compound, space group, functional, result
SnGeSi2O8, Immm, DFT (r2SCAN), lattice constant a 5.736 Å; lattice constant b 6.135 Å; lattice constant c 6.298 Å; density 5.627 g/cm³; mean distance to the nearest neighbour 1.821 Å
SnCd4Se5, I-4, DFT (r2SCAN), lattice constant a 9.860 Å; lattice constant c 6.283 Å; density 5.237 g/cm³; mean distance to the nearest neighbour 2.685 Å; shortest distance from Se to its first shell of neighbours 2.661 Å; longest distance from Se to its first shell of neighbours 2.895 Å